We ran PBEsol + Boltzmann transport on Ni₂AuSn₄ in R3̄m (remark: the same calculation in r2SCAN missed its lab check) and found that its phonon-limited resistivity at 373 K (along a) is 10.8 μΩ cm, its phonon-limited resistivity at 373 K (along c) is 24.0 μΩ cm and its phonon-limited resistivity at 373 K (averaged over directions) is 13.2 μΩ cm.

We ran r²SCAN with spin–orbit coupling + Boltzmann transport on LiIr3 in Imm2 (remark: the same calculation in r2SCAN missed its lab check) and found that its phonon-limited resistivity at 373 K (along a) is 13.9 μΩ cm, its phonon-limited resistivity at 373 K (along b) is 37.1 μΩ cm, its phonon-limited resistivity at 373 K (along c) is 28.7 μΩ cm and its phonon-limited resistivity at 373 K (averaged over directions) is 22.5 μΩ cm.